Meep, on r2SCAN with the gap of HSE06 gives GdAlO3 perovskite an extinction ratio of the wire grid at 193 nm of 0.4 dB and a 193 nm transmittance as a wire-grid polarizer of 96 %. Meep, on r2SCAN predicts that ZnInGeAs3 (space group Cm) has an extinction ratio of the wire grid at 193 nm of 17.0 dB and a 193 nm transmittance as a wire-grid polarizer of 32 %. Meep, on PBEsol gives nickel tin selenide (Ni5SnSe2) (space group I4/mmm) (gap: HSE06, wavelength: 193, period: 100, width: 30, height: 150) an extinction ratio of the wire grid at 193 nm of 24.3 dB and a 193 nm transmittance as a wire-grid polarizer of 28 %. Meep, on r2SCAN+D4 with the gap of HSE06 gives Bi2Ge2Se5 (space group P-3m1) an extinction ratio of the wire grid at 193 nm of 3.6 dB and a 193 nm transmittance as a wire-grid polarizer of 20 %. Meep, on r2SCAN gives bismuth palladium oxide (BiPd2O4) (space group P-1) (gap: HSE06, wavelength: 193, period: 100, width: 30, height: 150) an extinction ratio of the wire grid at 193 nm of 21.4 dB and a 193 nm transmittance as a wire-grid polarizer of 28 %. Meep, on r2SCAN predicts that Co3B (space group Pnma) has an extinction ratio of the wire grid at 193 nm of 19.5 dB and a 193 nm transmittance as a wire-grid polarizer of 28 %. Meep, on r2SCAN predicts that In5Te (space group Cm) has an extinction ratio of the wire grid at 193 nm of 3.6 dB and a 193 nm transmittance as a wire-grid polarizer of 25 %. Meep, on r2SCAN with the gap of HSE06 gives M-type GdTaO4 an extinction ratio of the wire grid at 193 nm of 14.7 dB and a 193 nm transmittance as a wire-grid polarizer of 17 %. Meep, on r2SCAN gives Ti3CN2 (space group Immm) an extinction ratio of the wire grid at 193 nm of 25.0 dB and a 193 nm transmittance as a wire-grid polarizer of 30 %. Meep, on r2SCAN with the gap of VASP's G0W0@r2SCAN predicts that nickel indium fluoride (NiInF6) (space group P-1) (gap: G0W0, wavelength: 193, period: 100, width: 30, height: 150) has an extinction ratio of the wire grid at 193 nm of 13.4 dB and a 193 nm transmittance as a wire-grid polarizer of 46 %. Meep, on r2SCAN gives Mn2Ga3 (space group I4/mmm) an extinction ratio of the wire grid at 193 nm of 15.8 dB and a 193 nm transmittance as a wire-grid polarizer of 32 %. Meep, on r2SCAN predicts that Y2Fe2Ni15 (space group R-3m) has an extinction ratio of the wire grid at 193 nm of 11.4 dB and a 193 nm transmittance as a wire-grid polarizer of 26 %. Meep, on r2SCAN gives gallium silicide (Ga2Si) (space group I41/amd) an extinction ratio of the wire grid at 193 nm of 2.6 dB and a 193 nm transmittance as a wire-grid polarizer of 20 %. Meep, on r2SCAN+D4 predicts that LaHg2 intermetallic (space group P6/mmm) has an extinction ratio of the wire grid at 193 nm of 3.9 dB and a 193 nm transmittance as a wire-grid polarizer of 18 %. Meep, on r2SCAN predicts that MnCo5Ga2 intermetallic (space group P4/mmm) has an extinction ratio of the wire grid at 193 nm of 22.4 dB and a 193 nm transmittance as a wire-grid polarizer of 28 %. an index that was given by hand predicts that magnesium bismuth telluride (Mg3Bi2Te) (space group C2/m) (gap: HSE06, wavelength: 193, period: 100, width: 30, height: 150) (remark: with an index that was given by hand) has an extinction ratio of the wire grid at 193 nm of 14.6 dB, a 193 nm transmittance as a wire-grid polarizer of 26 %, a film RI at 193 nm of 1.31 and a thin-film extinction coefficient (k) at λ = 193 nm of 1.70. Meep, on r2SCAN+U with the gap of HSE06 gives inverse trirutile Cr2WO6 (space group P42/mnm) an extinction ratio of the wire grid at 193 nm of 35.9 dB and a 193 nm transmittance as a wire-grid polarizer of 27 %. Meep, on r2SCAN with the gap of HSE06 gives copper indium aluminum sulfide (CuInAl4S8) (space group F-43m) an extinction ratio of the wire grid at 193 nm of 34.5 dB and a 193 nm transmittance as a wire-grid polarizer of 15 %. Meep, on r2SCAN with the gap of HSE06 predicts that Sc3IrO6 (space group R-3) has an extinction ratio of the wire grid at 193 nm of 5.5 dB and a 193 nm transmittance as a wire-grid polarizer of 63 %. Meep, on r2SCAN+rVV10 predicts that Ba2NiGa intermetallic (space group R3m) has an extinction ratio of the wire grid at 193 nm of 10.4 dB and a 193 nm transmittance as a wire-grid polarizer of 23 %. Meep, on r2SCAN with the gap of HSE06 predicts that bismuth iridium oxide (Bi6IrO12) (space group R-3) has an extinction ratio of the wire grid at 193 nm of 33.1 dB and a 193 nm transmittance as a wire-grid polarizer of 26 %. Meep, on r2SCAN predicts that Ag2Mg2F7 (space group Fd-3m) has an extinction ratio of the wire grid at 193 nm of 2.7 dB and a 193 nm transmittance as a wire-grid polarizer of 71 %. Meep, on r2SCAN+rVV10 gives LaIn2Bi (space group P4/mmm) an extinction ratio of the wire grid at 193 nm of 10.0 dB and a 193 nm transmittance as a wire-grid polarizer of 28 %. Meep, on r2SCAN gives TiVN2 (space group R-3m) (gap: HSE06, wavelength: 193, period: 100, width: 30, height: 150) an extinction ratio of the wire grid at 193 nm of 28.2 dB and a 193 nm transmittance as a wire-grid polarizer of 28 %. Meep, on r2SCAN gives MnPd15Au4 intermetallic (space group P4/mmm) an extinction ratio of the wire grid at 193 nm of 9.8 dB and a 193 nm transmittance as a wire-grid polarizer of 22 %. Meep, on r2SCAN+U with the gap of HSE06 gives strontium vanadium oxide (Sr2V3O9) (space group Cc) an extinction ratio of the wire grid at 193 nm of 41.7 dB and a 193 nm transmittance as a wire-grid polarizer of 27 %. Meep, on r2SCAN with the gap of HSE06 gives lanthanum magnesium oxide (La2MgO4) (space group Cmce) an extinction ratio of the wire grid at 193 nm of 11.5 dB and a 193 nm transmittance as a wire-grid polarizer of 22 %. Meep, on r2SCAN gives scandium oxide (Sc5O) (space group C2/c) an extinction ratio of the wire grid at 193 nm of 11.9 dB and a 193 nm transmittance as a wire-grid polarizer of 24 %. Meep, on r2SCAN with the gap of HSE06 predicts that calcium cobalt nitride (CaCoN) (space group P42/mmc) has an extinction ratio of the wire grid at 193 nm of 15.9 dB and a 193 nm transmittance as a wire-grid polarizer of 26 %. Meep, on r2SCAN+U with the gap of VASP's G0W0@r2SCAN predicts that strontium vanadium oxide (SrV2O5) (space group Pmmn) (gap: G0W0, wavelength: 193, period: 100, width: 30, height: 150) has an extinction ratio of the wire grid at 193 nm of 31.2 dB and a 193 nm transmittance as a wire-grid polarizer of 24 %. an index that was given by hand predicts that Be2GeSiP4 (space group I-4) (gap: HSE06, wavelength: 193, period: 100, width: 30, height: 150) (remark: with an index that was given by hand) has an extinction ratio of the wire grid at 193 nm of 22.9 dB, a 193 nm transmittance as a wire-grid polarizer of 45 %, a film RI at 193 nm of 1.73 and a thin-film extinction coefficient (k) at λ = 193 nm of 3.46. Meep, on r2SCAN gives PrHg6 (space group P4/mmm) an extinction ratio of the wire grid at 193 nm of 4.3 dB and a 193 nm transmittance as a wire-grid polarizer of 18 %.